Computed values

formula	space group	system	method	remark	result	experimental value
PbLaCuS3	Pnma	-	r2SCAN+rVV10	-	density 6.39 g/cm³; ΔE vs. competing phases 7 meV per atom; cohesive energy 4.79 eV atom⁻¹	PbLaCuS3 (orthorhombic): density 6.341 g/cm³ (calculated from lattice parameters, X-ray diffraction)
trigonal CaAl2Si2	No. 164	-	DFT-PBE	-	density 2.35 g/cm³; ΔE vs. competing phases -69 meV per atom; cohesive energy 3.88 eV atom⁻¹; density of states at the Fermi level 0.14 per eV per atom	-
wolframite-type scandium tantalate	-	-	DFT-HSE06	-	theoretical band gap 5.8 eV	-
orthorhombic Zn2BeTe3	No. 44	-	DFT-HSE06	-	ΔE_f -0.6 eV atom⁻¹	-
rhombohedral LiDySe2 (10-17)	No. 166	-	DFT-r2SCAN	-	specific surface energy 0.4 J m⁻²	-
monoclinic Rh3Te4	No. 12	-	DFT-r2SCAN	-	ΔE_f -0.4 eV atom⁻¹	-
monoclinic PbCu2O2	No. 15	-	DFT-r2SCAN	-	net magnetic moment μ 0.0 μ_B/atom	-
hexagonal PbZrMo2S6	No. 193	-	r2SCAN, with faces that a learned potential relaxed and DFT didn't	-	E_f (5 nm NP, from slabs relaxed by MLIP, not DFT) -0.951 eV atom⁻¹	-
Ga-doped Ge (60 nm, 3×10²⁰ cm⁻³) on Sb-doped Ge (1×10¹⁷ cm⁻³) annealed for 200 s at 700 °C	-	-	VASP (LDA)	-	N_active at the surface 27.5 10¹⁹ cm⁻³	-
orthorhombic PbTm2S4	No. 62	-	DFT-r2SCAN	-	ΔE_f -1.9 eV atom⁻¹	-
BaY2Ga6	P6/mmm	(0001) surface	DFT-PBE	-	specific surface energy 0.8 J m⁻²	-
SiC: 4H-SiC with 1 O added, and 2 C and 1 Si removed, in charge state +2, structure 9eb06c	-	-	our DFT code (PBEsol)	-	E − E_start -3.05 eV	-
tetragonal Li4TiS4	No. 82	spin-paired calculation	r2SCAN+rVV10	-	density 1.90 g/cm³; cohesive energy 4.08 eV atom⁻¹	-
trigonal Li2GeF6 (lithium hexafluorogermanate)	No. 162	-	r2SCAN+rVV10, averaged at 300 K	-	⟨m_h*⟩ 12.55 m₀	-
trigonal MgTiW3N6 (0001)	No. 162	-	RPBE	-	ΔE_O (RPBE) -0.11 eV	-
hexagonal La2Be3Si	No. 191	-	DFT-r2SCAN	-	theoretical band gap 0.0 eV	-
tetragonal Pd4In	No. 87	-	DFT-r2SCAN	-	cell volume per atom 16 Å^3/atom	-
HF with O=C(O)C(Cl)(Cl)Cl, 250 °C, 3000 Pa	-	-	B3LYP-D3(BJ)	the pressure is the additive's, beside 1,000 Pa of HF	transition-state energy with the helper on nitride -0.45 eV; energy of the helper-assisted saddle point on oxide 0.22 eV	-
TlScS2	P63/mmc	-	the study of doping limits (r2SCAN+rVV10, against HSE06's band edges)	-	VBM-referenced Fermi energy at the hole-doping limit -1.10 eV; n-type pinning energy below the CBM 0.31 eV	-
trigonal LaYReRu3	No. 164	-	DFT-PBE	-	ΔE_f -0.2 eV atom⁻¹	-
Na3PO4	P-43n	-	DFT-r2SCAN	-	ΔE_f -2.3 eV atom⁻¹	Na3PO4 (P-421c): formation enthalpy -1924 kJ/mol
crystal of WS2 with niobium doping of 10^20.5 per cm³, thermally annealed at 425 °C following 1100 °C growth at anion share 0.3 under hydrogen at 10^−3.5 bar	-	-	our DFT code (r2SCAN)	hydrogen from H2 or its compound with the anion, whichever gives it the lower chemical potential	log10 p (cm^-3) 20.50; log10 of the solubility limit in cm⁻³ 20.57; supersaturation (μ − μ_sat) -0.0495 eV	-
orthorhombic CsLiSO4 (cesium lithium sulfate)	No. 62	-	DFT-r2SCAN	-	self-trapped hole level depth 2.66 eV; self-trapping energy for holes 1.08 eV	-
tetragonal CsAlSi	No. 129	-	DFT-PBE	-	ΔE_f -0.1 eV atom⁻¹	-
tetragonal CsCo2P2	No. 139	spin-paired calculation	DFT-PBE	-	ΔE_f -0.6 eV atom⁻¹	-
trigonal Cd (cadmium)	No. 164	-	r2SCAN+rVV10	-	net magnetic moment μ 0.0 μ_B/atom	-
cubic double perovskite Sr2AlSbO6	-	-	DFT-r2SCAN	-	ΔE_f -2.8 eV atom⁻¹	-
hexagonal LuYF6	No. 174	-	DFT-r2SCAN	-	density 6.05 g/cm³; ΔE vs. competing phases 17 meV per atom; cohesive energy 6.14 eV atom⁻¹	-
orthorhombic LiBaGe2	No. 62	-	DFT-PBE	-	cell volume per atom 26 Å^3/atom	-
cation-first Al3GaAs4/GaAs interface with GaAs under +0% strain	-	-	our DFT code (r2SCAN)	positive if it keeps its carrier in the second material	valence band offset (VBO) 0.346 eV; CB offset 0.208 eV	-
monoclinic LaSiTe	No. 11	spin-paired calculation	DFT-r2SCAN	-	density 5.97 g/cm³; cohesive energy 4.66 eV atom⁻¹; density of states at the Fermi level 0.516 per eV per atom	-
α-protactinium (110)	-	-	DFT-r2SCAN	-	specific surface energy 1.5 J m⁻²	-